First-principles data

ordered AlAs0.8Sb0.2 in R3m by PBEsol (remark: without LO-TO splitting) => ω_max(Γ) 379 cm^-1
potassium sodium titanium telluride (K2Na2TiTe4) in C222, (100) biaxial strain, ε = -2% by MACE-MPA-0+D3(BJ) (machine-learned potential) (remark: without LO-TO splitting) => ω_max(Γ) 300 cm^-1
Cd2Mn3SSe4 in R3m by r²SCAN (remark: not the ground state; without LO-TO splitting) => ω_max(Γ) 309 cm^-1
intermetallic Y4Ir3Pd in P4/mmm by HSE06 (remark: without LO-TO splitting) => ω_max(Γ) 219 cm^-1
manganese gallium carbide (Mn4GaC) in I422 by r²SCAN (remark: not the ground state; doubtful; without LO-TO splitting) => ω_max(Γ) 530 cm^-1
KO2Cl in Cmcm by r2SCAN+D4 (remark: without LO-TO splitting) => ω_max(Γ) 825 cm^-1
Sc2CuAgSn2S6 in Cm by PBEsol (remark: without LO-TO splitting) => ω_max(Γ) 360 cm^-1
ordered ZnS0.6Te0.4 in Imm2 by PBEsol (remark: without LO-TO splitting) => ω_max(Γ) 331 cm^-1
SrHOI in P63mc by PBEsol (remark: without LO-TO splitting) => ω_max(Γ) 3561 cm^-1
intermetallic Mg4CuTl in I422 by PET-OMat-S (machine-learned potential) (remark: without LO-TO splitting) => ω_max(Γ) 239 cm^-1
barium copper phosphide (BaCu2P4) in I4/mmm by PET-OMat-S (machine-learned potential) (remark: without LO-TO splitting) => ω_max(Γ) 474 cm^-1
magnesium cadmium zinc selenide (MgCdZn3Se5) in R3m by r²SCAN (remark: without LO-TO splitting) => ω_max(Γ) 322 cm^-1
intermetallic MoPt4 in I4/m by HSE12 (remark: without LO-TO splitting) => ω_max(Γ) 179 cm^-1
sodium platinum oxide (Na2PtO2) in P-3m1 by r²SCAN (remark: without LO-TO splitting) => ω_max(Γ) 389 cm^-1
francium potassium chloride (FrK3Cl4) in Cmmm by HSE06 (remark: without LO-TO splitting) => ω_max(Γ) 157 cm^-1
Au5Ag in Cmmm, +1% uniaxial strain along [010] by EAM (force field) (remark: without LO-TO splitting) => ω_max(Γ) 143 cm^-1
silver gallium aluminum sulfide (Ag2GaAlS4) in I-4 by PBEsol (remark: without LO-TO splitting) => ω_max(Γ) 425 cm^-1
intermetallic TaW4 in R-3m, (11-20) biaxial strain, ε = -1% by PBEsol (remark: without LO-TO splitting) => ω_max(Γ) 210 cm^-1
CaLaPTe in R3m by LDA (remark: without LO-TO splitting) => ω_max(Γ) 241 cm^-1
Y3AlN in Pm-3m by LDA (remark: without LO-TO splitting) => ω_max(Γ) 450 cm^-1
B2Al5As4Sb3 in R3m by MACE-MPA-0 (machine-learned potential) (remark: without LO-TO splitting) => ω_max(Γ) 443 cm^-1
InGa3PSb3 in P3m1, on the lattice of InGa3PAs3 by PET-OMAD-S (machine-learned potential) (remark: without LO-TO splitting) => ω_max(Γ) 370 cm^-1
Be2CdZnSe2S2 in C2 by HSE06 (remark: without LO-TO splitting) => ω_max(Γ) 535 cm^-1
KClF6 in R-3, +2.25% uniaxial strain along [11-20] by r2SCAN+D3(BJ) (remark: without LO-TO splitting) => ω_max(Γ) 573 cm^-1